Calculated properties

- gaseous InCl2(OCH2CF3), name: dichloro(2,2,2-trifluoroethoxo)indium: ωB97X-D3(BJ) zero-point energy 1.355 eV